Calculations on rhombohedral Al2As2CaO7 (R32, No. 155) with r2SCAN yield a one-dimensional r.m.s. amplitude of vibration of calcium atoms at 298 K of 0.095 Å, a one-dimensional r.m.s. amplitude of vibration of aluminum atoms at 298 K of 0.084 Å, a one-dimensional r.m.s. amplitude of vibration of arsenic atoms at 298 K of 0.086 Å and a one-dimensional r.m.s. amplitude of vibration of oxygen atoms at 298 K of 0.105 Å.

Calculations on tetragonal Ag2GeMnTe4 (I-42m, No. 121) with r2SCAN+rVV10 yield a one-dimensional r.m.s. amplitude of vibration of silver atoms at 298 K of 0.192 Å, a one-dimensional r.m.s. amplitude of vibration of manganese atoms at 298 K of 0.150 Å, a one-dimensional r.m.s. amplitude of vibration of germanium atoms at 298 K of 0.122 Å and a one-dimensional r.m.s. amplitude of vibration of tellurium atoms at 298 K of 0.143 Å.

With r2SCAN+U, we obtain for monoclinic Mn2O8Ti3 (C2/m, No. 12) a one-dimensional r.m.s. amplitude of vibration of manganese atoms at 298 K of 0.084 Å, a one-dimensional r.m.s. amplitude of vibration of titanium atoms at 298 K of 0.081 Å and a one-dimensional r.m.s. amplitude of vibration of oxygen atoms at 298 K of 0.080 Å.

Calculations on tetragonal AgBiCu2F8 (I422, No. 97) with r2SCAN yield a one-dimensional r.m.s. amplitude of vibration of silver atoms at 298 K of 0.117 Å, a one-dimensional r.m.s. amplitude of vibration of bismuth atoms at 298 K of 0.089 Å, a one-dimensional r.m.s. amplitude of vibration of copper atoms at 298 K of 0.105 Å and a one-dimensional r.m.s. amplitude of vibration of fluorine atoms at 298 K of 0.146 Å.

With r2SCAN+rVV10, we obtain for monoclinic GePSb (Pm, No. 6) a one-dimensional r.m.s. amplitude of vibration of germanium atoms at 298 K of 0.097 Å, a one-dimensional r.m.s. amplitude of vibration of antimony atoms at 298 K of 0.125 Å and a one-dimensional r.m.s. amplitude of vibration of phosphorus atoms at 298 K of 0.098 Å.

Calculations on trigonal AsGeInS (P3m1, No. 156) with r2SCAN+rVV10 yield a one-dimensional r.m.s. amplitude of vibration of indium atoms at 298 K of 0.120 Å, a one-dimensional r.m.s. amplitude of vibration of germanium atoms at 298 K of 0.112 Å, a one-dimensional r.m.s. amplitude of vibration of arsenic atoms at 298 K of 0.110 Å and a one-dimensional r.m.s. amplitude of vibration of sulfur atoms at 298 K of 0.120 Å.

With r2SCAN+U, we obtain for monoclinic NiO7P2 (P2_1, No. 4) a one-dimensional r.m.s. amplitude of vibration of nickel atoms at 298 K of 0.059 Å, a one-dimensional r.m.s. amplitude of vibration of phosphorus atoms at 298 K of 0.064 Å and a one-dimensional r.m.s. amplitude of vibration of oxygen atoms at 298 K of 0.089 Å.

Calculations on tetragonal AgMgO4P (I-4, No. 82) with r2SCAN yield a one-dimensional r.m.s. amplitude of vibration of silver atoms at 298 K of 0.133 Å, a one-dimensional r.m.s. amplitude of vibration of magnesium atoms at 298 K of 0.098 Å, a one-dimensional r.m.s. amplitude of vibration of phosphorus atoms at 298 K of 0.090 Å and a one-dimensional r.m.s. amplitude of vibration of oxygen atoms at 298 K of 0.119 Å.

Calculations on trigonal F6InScZn (P312, No. 149) with r2SCAN yield a one-dimensional r.m.s. amplitude of vibration of zinc atoms at 298 K of 0.139 Å, a one-dimensional r.m.s. amplitude of vibration of scandium atoms at 298 K of 0.132 Å, a one-dimensional r.m.s. amplitude of vibration of indium atoms at 298 K of 0.196 Å and a one-dimensional r.m.s. amplitude of vibration of fluorine atoms at 298 K of 0.170 Å.

With r2SCAN+U, we obtain for hexagonal F6MnRb2 (P6_3mc, No. 186) a one-dimensional r.m.s. amplitude of vibration of rubidium atoms at 298 K of 0.140 Å, a one-dimensional r.m.s. amplitude of vibration of manganese atoms at 298 K of 0.115 Å and a one-dimensional r.m.s. amplitude of vibration of fluorine atoms at 298 K of 0.150 Å.

Calculations on orthorhombic Lu2O12W3 with r2SCAN yield a one-dimensional r.m.s. amplitude of vibration of lutetium atoms at 298 K of 0.098 Å, a one-dimensional r.m.s. amplitude of vibration of tungsten atoms at 298 K of 0.106 Å and a one-dimensional r.m.s. amplitude of vibration of oxygen atoms at 298 K of 0.167 Å.

With r2SCAN, we obtain for orthorhombic GeO4Sr2 (Ama2, No. 40) a one-dimensional r.m.s. amplitude of vibration of strontium atoms at 298 K of 0.109 Å, a one-dimensional r.m.s. amplitude of vibration of germanium atoms at 298 K of 0.080 Å and a one-dimensional r.m.s. amplitude of vibration of oxygen atoms at 298 K of 0.113 Å.

With r2SCAN+rVV10, we obtain for triclinic InPS3Se (P1, No. 1) a one-dimensional r.m.s. amplitude of vibration of indium atoms at 298 K of 0.117 Å, a one-dimensional r.m.s. amplitude of vibration of phosphorus atoms at 298 K of 0.103 Å, a one-dimensional r.m.s. amplitude of vibration of selenium atoms at 298 K of 0.124 Å and a one-dimensional r.m.s. amplitude of vibration of sulfur atoms at 298 K of 0.125 Å.

Calculations on Be2Si2As3P (C2) with r2SCAN yield a one-dimensional r.m.s. amplitude of vibration of beryllium atoms at 298 K of 0.088 Å, a one-dimensional r.m.s. amplitude of vibration of silicon atoms at 298 K of 0.074 Å, a one-dimensional r.m.s. amplitude of vibration of arsenic atoms at 298 K of 0.072 Å and a one-dimensional r.m.s. amplitude of vibration of phosphorus atoms at 298 K of 0.073 Å.

With r2SCAN+rVV10, we obtain for Ba2ScGaS5 (Cmc21) a one-dimensional r.m.s. amplitude of vibration of barium atoms at 298 K of 0.100 Å, a one-dimensional r.m.s. amplitude of vibration of scandium atoms at 298 K of 0.092 Å, a one-dimensional r.m.s. amplitude of vibration of gallium atoms at 298 K of 0.098 Å and a one-dimensional r.m.s. amplitude of vibration of sulfur atoms at 298 K of 0.098 Å.

With r2SCAN+rVV10, we obtain for orthorhombic ordered Mg0.5Zn0.5Te (Pmn2_1, No. 31) a one-dimensional r.m.s. amplitude of vibration of magnesium atoms at 298 K of 0.137 Å, a one-dimensional r.m.s. amplitude of vibration of zinc atoms at 298 K of 0.132 Å and a one-dimensional r.m.s. amplitude of vibration of tellurium atoms at 298 K of 0.119 Å.

Calculations on monoclinic Ag2HgS3SeSi (Cm, No. 8) with r2SCAN yield a one-dimensional r.m.s. amplitude of vibration of silver atoms at 298 K of 0.219 Å, a one-dimensional r.m.s. amplitude of vibration of mercury atoms at 298 K of 0.185 Å, a one-dimensional r.m.s. amplitude of vibration of silicon atoms at 298 K of 0.105 Å, a one-dimensional r.m.s. amplitude of vibration of selenium atoms at 298 K of 0.148 Å and a one-dimensional r.m.s. amplitude of vibration of sulfur atoms at 298 K of 0.136 Å.

Calculations on monoclinic PSbSnZn (Cc, No. 9) with r2SCAN+rVV10 yield a one-dimensional r.m.s. amplitude of vibration of zinc atoms at 298 K of 0.111 Å, a one-dimensional r.m.s. amplitude of vibration of tin atoms at 298 K of 0.098 Å, a one-dimensional r.m.s. amplitude of vibration of antimony atoms at 298 K of 0.099 Å and a one-dimensional r.m.s. amplitude of vibration of phosphorus atoms at 298 K of 0.095 Å.

Calculations on orthorhombic Hg2MgS3 (Cmc2_1, No. 36) with r2SCAN+rVV10 yield a one-dimensional r.m.s. amplitude of vibration of magnesium atoms at 298 K of 0.129 Å, a one-dimensional r.m.s. amplitude of vibration of mercury atoms at 298 K of 0.183 Å and a one-dimensional r.m.s. amplitude of vibration of sulfur atoms at 298 K of 0.133 Å.

Calculations on hexagonal CsO12Se2V3 (P6_3, No. 173) with r2SCAN yield a one-dimensional r.m.s. amplitude of vibration of cesium atoms at 298 K of 0.141 Å, a one-dimensional r.m.s. amplitude of vibration of vanadium atoms at 298 K of 0.087 Å, a one-dimensional r.m.s. amplitude of vibration of selenium atoms at 298 K of 0.093 Å and a one-dimensional r.m.s. amplitude of vibration of oxygen atoms at 298 K of 0.107 Å.

With r2SCAN, we obtain for triclinic P4PdSi4 (P1, No. 1) a one-dimensional r.m.s. amplitude of vibration of palladium atoms at 298 K of 0.078 Å, a one-dimensional r.m.s. amplitude of vibration of silicon atoms at 298 K of 0.079 Å and a one-dimensional r.m.s. amplitude of vibration of phosphorus atoms at 298 K of 0.077 Å.

Calculations on monoclinic SSe2 (C2, No. 5) with r2SCAN+rVV10 yield a one-dimensional r.m.s. amplitude of vibration of selenium atoms at 298 K of 0.147 Å and a one-dimensional r.m.s. amplitude of vibration of sulfur atoms at 298 K of 0.151 Å.

With r2SCAN, we obtain for orthorhombic P2S6Ti (Fdd2, No. 43) a one-dimensional r.m.s. amplitude of vibration of titanium atoms at 298 K of 0.133 Å, a one-dimensional r.m.s. amplitude of vibration of phosphorus atoms at 298 K of 0.133 Å and a one-dimensional r.m.s. amplitude of vibration of sulfur atoms at 298 K of 0.153 Å.

Calculations on monoclinic BeMgS2 (Cm, No. 8) with r2SCAN yield a one-dimensional r.m.s. amplitude of vibration of magnesium atoms at 298 K of 0.100 Å, a one-dimensional r.m.s. amplitude of vibration of beryllium atoms at 298 K of 0.097 Å and a one-dimensional r.m.s. amplitude of vibration of sulfur atoms at 298 K of 0.088 Å.

With r2SCAN, we obtain for triclinic BaP10Si7 (P1, No. 1) a one-dimensional r.m.s. amplitude of vibration of barium atoms at 298 K of 0.120 Å, a one-dimensional r.m.s. amplitude of vibration of silicon atoms at 298 K of 0.081 Å and a one-dimensional r.m.s. amplitude of vibration of phosphorus atoms at 298 K of 0.085 Å.

Calculations on triclinic NiO2Se (P1, No. 1) with r2SCAN+U yield a one-dimensional r.m.s. amplitude of vibration of nickel atoms at 298 K of 0.099 Å, a one-dimensional r.m.s. amplitude of vibration of selenium atoms at 298 K of 0.097 Å and a one-dimensional r.m.s. amplitude of vibration of oxygen atoms at 298 K of 0.110 Å.

Calculations on monoclinic AgCNO (P2_1/m, No. 11) with r2SCAN+rVV10 yield a one-dimensional r.m.s. amplitude of vibration of silver atoms at 298 K of 0.199 Å, a one-dimensional r.m.s. amplitude of vibration of carbon atoms at 298 K of 0.168 Å, a one-dimensional r.m.s. amplitude of vibration of oxygen atoms at 298 K of 0.202 Å and a one-dimensional r.m.s. amplitude of vibration of nitrogen atoms at 298 K of 0.182 Å.

Calculations on CsVP2S7 (C2) with r2SCAN yield a one-dimensional r.m.s. amplitude of vibration of cesium atoms at 298 K of 0.210 Å, a one-dimensional r.m.s. amplitude of vibration of vanadium atoms at 298 K of 0.129 Å, a one-dimensional r.m.s. amplitude of vibration of phosphorus atoms at 298 K of 0.123 Å and a one-dimensional r.m.s. amplitude of vibration of sulfur atoms at 298 K of 0.146 Å.

Calculations on monoclinic Al2S2Se2Zn (C2, No. 5) with r2SCAN yield a one-dimensional r.m.s. amplitude of vibration of zinc atoms at 298 K of 0.109 Å, a one-dimensional r.m.s. amplitude of vibration of aluminum atoms at 298 K of 0.095 Å, a one-dimensional r.m.s. amplitude of vibration of selenium atoms at 298 K of 0.096 Å and a one-dimensional r.m.s. amplitude of vibration of sulfur atoms at 298 K of 0.097 Å.

Calculations on orthorhombic Cu2HgS2SnTe2 (Fmm2, No. 42) with r2SCAN+rVV10 yield a one-dimensional r.m.s. amplitude of vibration of copper atoms at 298 K of 0.148 Å, a one-dimensional r.m.s. amplitude of vibration of mercury atoms at 298 K of 0.169 Å, a one-dimensional r.m.s. amplitude of vibration of tin atoms at 298 K of 0.111 Å, a one-dimensional r.m.s. amplitude of vibration of tellurium atoms at 298 K of 0.120 Å and a one-dimensional r.m.s. amplitude of vibration of sulfur atoms at 298 K of 0.118 Å.

Calculations on MoO3-II (P21/m) with r2SCAN+rVV10 yield a one-dimensional r.m.s. amplitude of vibration of molybdenum atoms at 298 K of 0.069 Å and a one-dimensional r.m.s. amplitude of vibration of oxygen atoms at 298 K of 0.098 Å.

With r2SCAN+U, we obtain for trigonal FeMgO6Te (P312, No. 149) a one-dimensional r.m.s. amplitude of vibration of magnesium atoms at 298 K of 0.085 Å, a one-dimensional r.m.s. amplitude of vibration of iron atoms at 298 K of 0.066 Å, a one-dimensional r.m.s. amplitude of vibration of tellurium atoms at 298 K of 0.061 Å and a one-dimensional r.m.s. amplitude of vibration of oxygen atoms at 298 K of 0.077 Å.